Computed values

With PBE+D3, we obtain for rock-salt SrO in Fm-3m, cubic a polycrystalline shear modulus G of 58.5 GPa, an orientation-averaged Young's modulus of 144 GPa, an isotropic Poisson's ratio of 0.233, an elastic constant C11 of 178 GPa, an elastic constant C12 of 45.9 GPa and an elastic constant C13 of 45.9 GPa. When it is measured, the shear modulus is 59 GPa (cubic, 293 K, polycrystal average from single-crystal data), the Young's modulus is 142.3 GPa (300 K, Hill average of single-crystal elastic constants), the Poisson's ratio is 0.21 (cubic, 293 K, polycrystal average from single-crystal data), the C11 is 173 GPa (NaCl type, single crystal, 298 K, adiabatic) and the C12 is 43.5 GPa (rock salt, single crystal).